| Formula | System | Method | Remark | Result |
|---|---|---|---|---|
| AlN (000-1) with a NbC overlayer | - | r²SCAN | - | interface energy per unit area 1.37 J m-2 |
| P6/mmm LaZn5(10-10) on Fm-3m CaSe(100) | - | r2SCAN+rVV10 | this method failed a lab check: work of separation | interfacial work of separation 0.92 J m-2 |
| crystalline AlCr deposited on a-Al2O3, with 7 O/nm² at the interface | - | r2SCAN with HSE06 band edges | a learned potential made the glass; doubtful | φ_Bp 4.756 eV |
| P63/mmc Ti3Al(10-10) on F-43m InAs(110) | - | r2SCAN+rVV10 | this method failed a lab check: work of separation | interfacial work of separation 2.20 J m-2 |
| monolayer TiS3/TiTe2 | - | r2SCAN+rVV10 | - | energy per unit area to separate the interface into unrelaxed slabs 0.286 J m-2; vertical separation d_z at the interface 3.506 angstrom; WF of the contact 5.010 eV; vacuum level with the sheet relative to that without it 0.105 eV |
| Nb (100)/La2SiO5 (100) | - | r2SCAN+rVV10 with HSE06 band edges | this method failed a lab check: a barrier's change between two metals on one substrate | φ_Bn 1.68 eV; φ_Bp 4.56 eV |
| MgPd (110)/Ba2PCl (10-14) interface | - | r2SCAN+rVV10 | this method failed a lab check: work of separation | interfacial work of separation 1.09 J m-2 |
| Pnma NiGe(101) on Fm-3m ThO2(111) | - | r2SCAN+rVV10 | this method failed a lab check: work of separation | interfacial work of separation 0.99 J m-2 |
| MoGe2 (100)/WSe2 (0001) interface | - | r2SCAN+rVV10 | this method failed a lab check: work of separation | interfacial work of separation 0.39 J m-2 |
| Pd(001)/GaAs(001) interface with Al on the Ga site | 0.78 x 10^14 cm^-2 | r²SCAN | an idealized interface; this method failed its lab check on Si and Ge | ΔE_seg (GaAs bulk → interface) -0.16 eV; electron Schottky barrier height shift, doped minus undoped 0.00 eV |
| monolayer α-In2Se3 (tetrahedral In down)/Sc (0001) | - | r2SCAN+rVV10 | the sheet didn't stay whole | energy per unit area to separate the interface into unrelaxed slabs 6.424 J m-2; vertical separation d_z at the interface 1.641 angstrom; WF of the contact 3.568 eV; vacuum level with the sheet relative to that without it 1.760 eV |
| Ga2AsP (112) [zincblende (110)]/CuInSe2 (110) heterostructure, coincidence cell 2 | - | r2SCAN+rVV10 with dielectric-dependent hybrid r2SCAN band edges | not checked against measurements | ΔE_v (Ga2AsP relative to CuInSe2) -0.04 eV; ΔE_c (Ga2AsP relative to CuInSe2) 1.03 eV |
| AlGaN2 (000-1) with a Ca2In overlayer | - | r²SCAN | - | interface energy per unit area 0.69 J m-2 |
| WSeTe on CdPSe3 | - | r2SCAN+rVV10 with HSE06 band edges | this method failed a lab check: barrier for holes | ΔE_v (CdPSe3 relative to WSeTe) -1.571 eV |
| largely disordered PbPd deposited on a-Al2O3, with 4.5 O/nm² at the interface | - | r²SCAN | a learned potential made the glass; this method failed its lab check | EWF 5.420 eV |
| Pm-3n Cr3Si(110) on F-43m ScNiBi(110) | - | r2SCAN+rVV10 with HSE06 band edges | this method failed a lab check: a barrier's change between two metals on one substrate | φ_Bn 0.19 eV; φ_Bp 0.01 eV |